When orthorhombic Ga3ScLa in Cmcm is calculated with r2SCAN meta-GGA, the electrons per atom (filled shells, La 5d) is 2.1, the band centre from the Fermi level (filled shells, La 5d) is -1.87 eV, the electrons per atom (filled shells, La 4f) is 0.1, the band centre from the Fermi level (filled shells, La 4f) is -1.43 eV, the electrons per atom (filled shells, Sc 3d) is 1.6 and the band centre from the Fermi level (filled shells, Sc 3d) is -1.24 eV.
We ran r2SCAN meta-GGA on tetragonal HfBiBa2O6 in I4/m and found that its electrons per atom (filled shells, Ba 5p) is 5.9, its band centre from the Fermi level (filled shells, Ba 5p) is -12.20 eV, its electrons per atom (filled shells, Bi 6s) is 1.4, its band centre from the Fermi level (filled shells, Bi 6s) is -9.05 eV, its electrons per atom (filled shells, Bi 6p) is 1.2 and its band centre from the Fermi level (filled shells, Bi 6p) is -5.25 eV.
When rhombohedral Ga2Cr3V3 in R32 is calculated with r2SCAN meta-GGA, the electrons per atom (filled shells, V 3d) is 3.9, the band centre from the Fermi level (filled shells, V 3d) is -1.79 eV, the electrons per atom (filled shells, Cr 3d) is 5.1, the band centre from the Fermi level (filled shells, Cr 3d) is -2.01 eV, the electrons per atom (filled shells, Ga 4s) is 1.2 and the band centre from the Fermi level (filled shells, Ga 4s) is -7.41 eV.
We ran r2SCAN+rVV10 on monoclinic CdN2H6Br2 in C2/m and found that its electrons per atom (filled shells, Br 4p) is 5.7 and its band centre from the valence band top (filled shells, Br 4p) is -0.92 eV.
When Y5AsSe4 in Immm is calculated with r2SCAN meta-GGA, the electrons per atom (filled shells, Y 4d) is 2.1, the electrons per atom (filled shells, As 4s) is 1.5, the band centre from the Fermi level (filled shells, As 4s) is -11.65 eV, the electrons per atom (filled shells, As 4p) is 4.0, the band centre from the Fermi level (filled shells, As 4p) is -3.49 eV and the electrons per atom (filled shells, Se 4p) is 4.6.
When tetragonal Ir5CrP in P4/mmm is calculated with r2SCAN meta-GGA, the electrons per atom (filled shells, Cr 3d) is 5.0, the band centre from the Fermi level (filled shells, Cr 3d) is -2.65 eV, the electrons per atom (filled shells, Ir 5d) is 7.9, the band centre from the Fermi level (filled shells, Ir 5d) is -3.61 eV, the electrons per atom (filled shells, P 3p) is 3.5 and the band centre from the Fermi level (filled shells, P 3p) is -6.56 eV.
We ran r2SCAN+rVV10 on orthorhombic AsSe in P212121 and found that its electrons per atom (filled shells, As 4s) is 1.8, its band centre from the valence band top (filled shells, As 4s) is -10.50 eV, its electrons per atom (filled shells, As 4p) is 2.9, its electrons per atom (filled shells, Se 4p) is 4.3 and its band centre from the valence band top (filled shells, Se 4p) is -2.89 eV.
When hexagonal RhY2As2 in P63/mmc is calculated with r2SCAN meta-GGA, the electrons per atom (filled shells, Y 4d) is 1.9, the electrons per atom (filled shells, Rh 4d) is 8.5, the band centre from the Fermi level (filled shells, Rh 4d) is -2.20 eV, the electrons per atom (filled shells, As 4s) is 1.5, the band centre from the Fermi level (filled shells, As 4s) is -10.88 eV and the electrons per atom (filled shells, As 4p) is 3.9.
When orthorhombic Al3Pd3Y2Ca in Amm2 is calculated with r2SCAN meta-GGA, the electrons per atom (filled shells, Y 4d) is 2.0, the band centre from the Fermi level (filled shells, Y 4d) is -2.36 eV, the electrons per atom (filled shells, Pd 4d) is 9.3, the band centre from the Fermi level (filled shells, Pd 4d) is -3.62 eV, the electrons per atom (filled shells, Al 3p) is 2.3 and the band centre from the Fermi level (filled shells, Al 3p) is -2.53 eV.
When Rb2MoCl2F4 in C2/m is calculated with r2SCAN+U, the electrons per atom (filled shells, Rb 4p) is 6.0, the band centre from the valence band top (filled shells, Rb 4p) is -9.10 eV, the electrons per atom (filled shells, Mo 4d) is 3.6, the band centre from the valence band top (filled shells, Mo 4d) is -3.54 eV, the electrons per atom (filled shells, Cl 3p) is 5.6 and the band centre from the valence band top (filled shells, Cl 3p) is -1.92 eV.
When orthorhombic AuMg4Ca in Pmma is calculated with r2SCAN meta-GGA, the electrons per atom (filled shells, Au 5d) is 9.8 and the band centre from the Fermi level (filled shells, Au 5d) is -5.30 eV.
We ran r2SCAN meta-GGA on orthorhombic SnCuLaS3 in Pnma and found that its electrons per atom (filled shells, La 5d) is 1.8, its electrons per atom (filled shells, La 4f) is 0.2, its band centre from the valence band top (filled shells, La 4f) is -1.88 eV, its electrons per atom (filled shells, Cu 3d) is 9.7, its band centre from the valence band top (filled shells, Cu 3d) is -1.91 eV and its electrons per atom (filled shells, Sn 5s) is 1.9.
When Pt2Cu2ZnGa2 in C2/m is calculated with r2SCAN meta-GGA, the electrons per atom (filled shells, Ga 4s) is 1.3, the band centre from the Fermi level (filled shells, Ga 4s) is -7.36 eV, the electrons per atom (filled shells, Ga 4p) is 2.6 and the band centre from the Fermi level (filled shells, Ga 4p) is -4.54 eV.
We ran r2SCAN+rVV10 on tetragonal NH4AlI4 in I41/a and found that its electrons per atom (filled shells, I 5p) is 5.4 and its band centre from the valence band top (filled shells, I 5p) is -1.37 eV.
We ran r2SCAN meta-GGA on monoclinic Zr5GaS8 in C2/m and found that its electrons per atom (filled shells, Ga 4s) is 1.9, its band centre from the Fermi level (filled shells, Ga 4s) is -5.51 eV, its electrons per atom (filled shells, Ga 4p) is 0.8, its electrons per atom (filled shells, Zr 4d) is 2.9, its electrons per atom (filled shells, S 3p) is 4.6 and its band centre from the Fermi level (filled shells, S 3p) is -4.25 eV.
When hexagonal AuDyGe in P63mc is calculated with r2SCAN meta-GGA, the electrons per atom (filled shells, Ge 4p) is 3.2 and the band centre from the Fermi level (filled shells, Ge 4p) is -3.68 eV.
We ran r2SCAN meta-GGA on monoclinic Al7Ag4Ba3 in C2/m and found that its electrons per atom (filled shells, Ba 5p) is 6.0, its band centre from the Fermi level (filled shells, Ba 5p) is -13.79 eV, its electrons per atom (filled shells, Ag 4d) is 9.8, its band centre from the Fermi level (filled shells, Ag 4d) is -5.53 eV, its electrons per atom (filled shells, Al 3p) is 2.5 and its band centre from the Fermi level (filled shells, Al 3p) is -2.81 eV.
When Tl2Ag2SnTe4 in Fmm2 is calculated with r2SCAN+rVV10, the electrons per atom (filled shells, Tl 6s) is 1.9, the band centre from the valence band top (filled shells, Tl 6s) is -5.08 eV, the electrons per atom (filled shells, Tl 6p) is 1.1, the electrons per atom (filled shells, Ag 4d) is 9.9, the band centre from the valence band top (filled shells, Ag 4d) is -4.12 eV and the electrons per atom (filled shells, Sn 5s) is 1.4.
We ran r2SCAN meta-GGA on orthorhombic CuHf2Ge4 in Cmcm and found that its electrons per atom (filled shells, Hf 5d) is 3.3, its band centre from the Fermi level (filled shells, Hf 5d) is -2.85 eV, its electrons per atom (filled shells, Cu 3d) is 9.7, its band centre from the Fermi level (filled shells, Cu 3d) is -3.42 eV, its electrons per atom (filled shells, Ge 4s) is 1.3 and its band centre from the Fermi level (filled shells, Ge 4s) is -8.96 eV.
When Tl3TbEr2Se6 in C2/m is calculated with r2SCAN+rVV10, the electrons per atom (filled shells, Tl 6s) is 1.9, the band centre from the valence band top (filled shells, Tl 6s) is -5.02 eV, the electrons per atom (filled shells, Tl 6p) is 0.9, the electrons per atom (filled shells, Tb 5d) is 1.8, the electrons per atom (filled shells, Er 5d) is 1.8 and the electrons per atom (filled shells, Se 4p) is 4.6.
We ran r2SCAN+rVV10 on monoclinic PaAcBa2As4 in P2/m and found that its electrons per atom (filled shells, Ba 5p) is 6.0, its band centre from the valence band top (filled shells, Ba 5p) is -13.15 eV, its electrons per atom (filled shells, Ac 6d) is 2.0, its electrons per atom (filled shells, Ac 5f) is 0.4, its band centre from the valence band top (filled shells, Ac 5f) is -2.48 eV and its electrons per atom (filled shells, Pa 6d) is 2.8.
We ran r2SCAN meta-GGA on tetragonal SnGa14Zn in P4/mmm and found that its electrons per atom (filled shells, Sn 5s) is 1.4, its band centre from the Fermi level (filled shells, Sn 5s) is -6.63 eV, its electrons per atom (filled shells, Sn 5p) is 2.3 and its band centre from the Fermi level (filled shells, Sn 5p) is -4.31 eV.
We ran r2SCAN+rVV10 on monoclinic Sn2P2O7 in C2/c and found that its electrons per atom (filled shells, O 2p) is 5.0 and its band centre from the valence band top (filled shells, O 2p) is -4.53 eV.
We ran r2SCAN meta-GGA on orthorhombic CoZrAs in Pnma and found that its electrons per atom (filled shells, As 4p) is 3.7 and its band centre from the Fermi level (filled shells, As 4p) is -4.96 eV.
When rhombohedral Ru3AgO12 in R3c is calculated with r2SCAN meta-GGA, the electrons per atom (filled shells, Ag 4d) is 9.6, the band centre from the valence band top (filled shells, Ag 4d) is -3.08 eV, the electrons per atom (filled shells, Ru 4d) is 5.1, the band centre from the valence band top (filled shells, Ru 4d) is -7.46 eV, the electrons per atom (filled shells, O 2p) is 4.5 and the band centre from the valence band top (filled shells, O 2p) is -4.55 eV.
When Rh2Pb2O7 pyrochlore is calculated with r2SCAN meta-GGA, the electrons per atom (filled shells, Pb 6s) is 1.3, the band centre from the valence band top (filled shells, Pb 6s) is -6.77 eV, the electrons per atom (filled shells, Pb 6p) is 0.9, the band centre from the valence band top (filled shells, Pb 6p) is -4.29 eV, the electrons per atom (filled shells, Rh 4d) is 7.0 and the band centre from the valence band top (filled shells, Rh 4d) is -2.67 eV.
When hexagonal CeFrS2 in P63/mmc is calculated with r2SCAN+rVV10, the electrons per atom (filled shells, Ce 5d) is 1.7, the electrons per atom (filled shells, Ce 4f) is 1.2, the band centre from the valence band top (filled shells, Ce 4f) is -0.31 eV, the electrons per atom (filled shells, S 3p) is 4.9 and the band centre from the valence band top (filled shells, S 3p) is -2.97 eV.
We ran r2SCAN meta-GGA on YMgAu in P-62m and found that its electrons per atom (filled shells, Y 4d) is 2.3, its band centre from the Fermi level (filled shells, Y 4d) is -2.02 eV, its electrons per atom (filled shells, Au 5d) is 9.6 and its band centre from the Fermi level (filled shells, Au 5d) is -5.13 eV.
We ran r2SCAN+rVV10 on monoclinic Bi4Pd2Ba3 in C2/m and found that its electrons per atom (filled shells, Ba 5p) is 6.0, its band centre from the Fermi level (filled shells, Ba 5p) is -13.86 eV, its electrons per atom (filled shells, Pd 4d) is 9.5, its band centre from the Fermi level (filled shells, Pd 4d) is -2.72 eV, its electrons per atom (filled shells, Bi 6s) is 1.8 and its band centre from the Fermi level (filled shells, Bi 6s) is -10.84 eV.
We ran r2SCAN meta-GGA on Sr12Pd6Bi in Im-3 and found that its electrons per atom (filled shells, Pd 4d) is 9.7, its band centre from the Fermi level (filled shells, Pd 4d) is -2.77 eV, its electrons per atom (filled shells, Bi 6s) is 1.9, its band centre from the Fermi level (filled shells, Bi 6s) is -10.57 eV, its electrons per atom (filled shells, Bi 6p) is 4.9 and its band centre from the Fermi level (filled shells, Bi 6p) is -2.06 eV.
We ran r2SCAN meta-GGA on hexagonal GaMoVC in P-6m2 and found that its electrons per atom (filled shells, Ga 4p) is 2.2, its band centre from the Fermi level (filled shells, Ga 4p) is -3.62 eV, its electrons per atom (filled shells, C 2p) is 3.2 and its band centre from the Fermi level (filled shells, C 2p) is -5.25 eV.
We ran r2SCAN+rVV10 on rhombohedral C12H24B2F8Na5NdO21 in R32 and found that its electrons per atom (filled shells, Nd 5d) is 1.2, its band centre from the valence band top (filled shells, Nd 5d) is -3.55 eV, its electrons per atom (filled shells, H 1s) is 0.5, its band centre from the valence band top (filled shells, H 1s) is -5.62 eV, its electrons per atom (filled shells, B 2p) is 0.8 and its band centre from the valence band top (filled shells, B 2p) is -6.29 eV.